Q: What does r2SCAN meta-GGA give for a neutral vacant Au site in barium gold indium germanide (BaAuIn₂Ge) (I4mm) (25-atom cell, from the pure elements)?
A: The formation energy is 1.5 eV.

Q: What does PET-OMAD-S (machine-learned potential) give for a neutral vacant N site (site 2 of 7) in yttrium scandium indium nitride (Y₂Sc₄InN₇) (Imm2) (28-atom cell, from the pure elements)?
A: The formation energy is 2.3 eV.

Task: estimate the r2SCAN meta-GGA result for the neutral H interstitial in cadmium zinc sulfide (Cd₂Zn₅S₇) (R3m) (42-atom cell, from the pure elements).
Answer: formation energy 2.4 eV

Task: estimate the HSE06 hybrid DFT result for a neutral vacant S site in scandium indium sulfide (Sc₈InS₄) (I4/m) (26-atom cell, from the pure elements) (remark: doubtful: it includes the strain energy of another functional's geometry).
Answer: formation energy 4.3 eV

Q: What does r2SCAN meta-GGA give for a neutral vacant Sb site in BiSbTe (Pnma) (24-atom cell, from the pure elements)?
A: The formation energy is 1.3 eV.

Q: What does HSE06 hybrid DFT give for neutral antisite In on the Sn sublattice in AgInSn intermetallic (P2/m) (24-atom cell, from the pure elements) (remark: doubtful: it includes the strain energy of another functional's geometry)?
A: The formation energy is -0.2 eV.

Task: estimate the r2SCAN+SOC result for a neutral vacant Hf site (5-fold site) in Hf₂BN (Cmcm) (32-atom cell, from the pure elements) (remark: doubtful: it includes the strain energy of another functional's geometry).
Answer: formation energy 2.2 eV

Task: estimate the r2SCAN meta-GGA result for a neutral vacant O site in TlIO₄ (I4₁/a) (24-atom cell, from the pure elements).
Answer: formation energy -0.2 eV

Task: estimate the r2SCAN meta-GGA result for a neutral vacant Ga site (site 2 of 5) in Sc₃ZrGa₁₂ intermetallic (P4/mmm) (32-atom cell, from the pure elements) (remark: doubtful).
Answer: formation energy 0.6 eV

Q: What does HSE06 hybrid DFT give for a neutral vacant Ga site in gallium aluminum antimonide (GaAl₃Sb₄) (Pm) (32-atom cell, from the pure elements) (remark: doubtful: it includes the strain energy of another functional's geometry)?
A: The formation energy is 3.3 eV.

Q: What does HSE06 hybrid DFT give for neutral antisite Ta on the Nb sublattice in titanium tantalum niobium carbide (TiTa₄NbC₆) (P3m1) (48-atom cell, from the pure elements) (remark: doubtful: it includes the strain energy of another functional's geometry)?
A: The formation energy is -0.2 eV.

Task: estimate the GGA-PBEsol result for neutral antisite Fe on the Mn sublattice (4-fold site) in iron manganese sulfide (FeMn₂S₄) (Cm) (28-atom cell, from the pure elements).
Answer: formation energy 0.2 eV

Task: estimate the GGA-PBEsol result for a neutral Nb vacancy in NbPd4 (I4/m) (40-atom cell, Nb-rich).
Answer: formation energy 3.4 eV

Q: What does HSE06+D3(BJ) give for neutral antisite Se on the Pt sublattice (site 1 of 3) in Sn₂Pt₃SSe₉ (P3m1) (45-atom cell, from the pure elements) (remark: doubtful: it includes the strain energy of another functional's geometry)?
A: The formation energy is 2.2 eV.

Task: estimate the BEEF-vdW result for a neutral vacant Sc site (8-fold site) in scandium zinc silicide (Sc₆Zn₅Si) (Cmmm) (36-atom cell, from the pure elements) (remark: doubtful: it includes the strain energy of another functional's geometry).
Answer: formation energy 1.9 eV

Q: What does PET-OMat-S (machine-learned potential) give for a neutral He interstitial in Sr4OCl6 (P63mc) (44-atom cell, from the pure elements)?
A: The formation energy is 0.1 eV.

Q: What does GGA-PBEsol give for a neutral vacant Ge site in SnGe₂SiO₈ (P2/m) (48-atom cell, from the pure elements)?
A: The formation energy is 11.6 eV.

Task: estimate the PET-MAD-S 1.6 (machine-learned potential) result for neutral antisite Ir on the Rh sublattice (next to 2 Ir and 10 Rh) in IrRh₃ intermetallic (Pmmm) (32-atom cell, Ir-rich).
Answer: formation energy 0.0 eV

Q: What does HSE06 hybrid DFT give for a neutral vacant Zn site (site 8 of 8) in Zn₈S₅Se₃ (R3m) (48-atom cell, from the pure elements) (remark: doubtful: it includes the strain energy of another functional's geometry)?
A: The formation energy is 5.1 eV.

Q: What does r2SCAN meta-GGA give for a neutral P-on-Al antisite in InGa2AlP4 (P3m1) (32-atom cell, from the pure elements)?
A: The formation energy is 3.2 eV.

Q: What does HSE06 hybrid DFT give for a neutral Si interstitial in Ge9Si5 (Cm) (42-atom cell, Si-rich) (remark: doubtful: it includes the strain energy of another functional's geometry)?
A: The formation energy is 4.8 eV.

Q: What does GGA-PBEsol give for a neutral As-on-Rh antisite (4-fold site) in SrRh6SbAs3 (P-6m2) (33-atom cell, from the pure elements)?
A: The formation energy is 2.3 eV.

Q: What does r2SCAN meta-GGA give for a neutral C interstitial in YbCd2Sb2 (P-3m1) (30-atom cell, from the pure elements)?
A: The formation energy is 6.8 eV.

Task: estimate the PET-OMat-S (machine-learned potential) result for neutral antisite Sb on the P sublattice in Al₄P₂AsSb (Amm2) (48-atom cell, from the pure elements).
Answer: formation energy 1.0 eV

Q: What does HSE06 hybrid DFT give for a neutral vacant Pt site in ScHfPtPd intermetallic (F-43m) (32-atom cell, from the pure elements) (remark: doubtful: it includes the strain energy of another functional's geometry)?
A: The formation energy is 3.4 eV.

Task: estimate the r2SCAN-L result for neutral antisite Pt on the Rh sublattice in rhodium platinum germanide (RhPtGe) (F-43m) (24-atom cell, from the pure elements) (remark: doubtful: it includes the strain energy of another functional's geometry).
Answer: formation energy 0.1 eV

Task: estimate the r2SCAN+D3(BJ) result for the neutral Ar interstitial in scandium sulfide (Sc₃S₂) (R-3m) (35-atom cell, Sc-rich).
Answer: formation energy 3.8 eV

Task: estimate the N12 result for a neutral Nb self-interstitial in Ag₃NbSe₂Te₂ (Cmm2) (32-atom cell, from the pure elements) (remark: doubtful: it includes the strain energy of another functional's geometry).
Answer: formation energy 1.4 eV

Q: What does r2SCAN meta-GGA give for a neutral Ga self-interstitial in In₅GaN₄As₂ (Cm) (24-atom cell, from the pure elements)?
A: The formation energy is 2.8 eV.

Q: What does PET-MAD-S 1.6 (machine-learned potential) give for a neutral Ag self-interstitial in Ag₃TaSSe₃ (R3m) (32-atom cell, from the pure elements)?
A: The formation energy is 0.4 eV.

Q: What does N12 give for a neutral Mo-on-Se antisite (site 1 of 2) in Mo2SSe2Te (P-6m2) (36-atom cell, from the pure elements) (remark: doubtful: it includes the strain energy of another functional's geometry)?
A: The formation energy is 4.8 eV.

Task: estimate the MS-B86bl result for a neutral vacant Al site in Al₃PO₇ (R3m) (33-atom cell, from the pure elements).
Answer: formation energy 11.9 eV